Q: What does HSE06 give for LiCaSb [Pnma]?
A: The computed E_g (direct) is 1.22 eV.